Computed values

Formula, Symmetry, System, Theory, Remark, "Orbital contribution to the transverse MR ratio (3-axis avg., B·λ = 100 T·nm) [%]", "Orbital contribution to the transverse MR ratio (3-axis avg., B·λ = 1000 T·nm) [%]", "Relative resistivity change from orbital motion in a longitudinal magnetic field, averaged over three axes at Bℓ = 100 T nm [%]", "Relative resistivity change from orbital motion in a longitudinal magnetic field, averaged over three axes at Bℓ = 1000 T nm [%]"
CaSb₂, P2₁/m, "r²SCAN geometry, b < a < c setting", PBEsol + Boltzmann transport with a constant mean free path, "not checked against measurements; without dispersion, so weakly bound layers or chains may lie too far apart", 2.6, 73, 1.2, 27
B₂CrTa₂, P4/mbm, crystal structure from r2SCAN, r²SCAN+SOC + Boltzmann transport with a constant mean free path, not checked against measurements, 1.9, 74, 0.61, 12
YAu3, Pmmn, "r2SCAN structure, axes a < c < b", HSE06 + Boltzmann transport with a constant mean free path, not checked against measurements, 2.6, 66, 1.1, 16
A15 GaMo₃, -, crystal structure from r2SCAN, PBEsol + Boltzmann transport with a constant mean free path, not checked against measurements, 1.6, 35, 0.30, 3.3
Hf₂PdSb₃, P-4m2, crystal structure from r2SCAN, LAK + Boltzmann transport with a constant mean free path, not checked against measurements, 3.0, 71, 1.3, 12
CuLaSn, P6₃/mmc, crystal structure from r2SCAN, HSE06 + Boltzmann transport with a constant mean free path, not checked against measurements, 2.8, 92, 0.45, 9.1
lacunar spinel GaSe₈Ta₄, -, crystal structure from r2SCAN, LAK + Boltzmann transport with a constant mean free path, not checked against measurements, 0.86, 30, 0.20, 3.0
Al₈CaCu₄, I4/mmm, crystal structure from r2SCAN, PBEsol + Boltzmann transport with a constant mean free path, not checked against measurements, 3.9, 90, 1.6, 20